DFT results

When [GeCl4]⁰(aq) (tetrahedral, singlet) is calculated with ωB97M-V/SMD//B3LYP-D4 with no outer waters, the WBI(Ge–Cl) is 0.90.
We ran ωB97M-V/SMD//B3LYP-D4 with no outer waters on [GeCl(OH)3]⁰(aq) (tetrahedral, singlet) and found that its WBI(Ge–Cl) is 0.87, its lowest Wiberg index between germanium and a hydroxo ligand is 0.78 and its Ge–OH Wiberg bond order (highest value) is 0.79.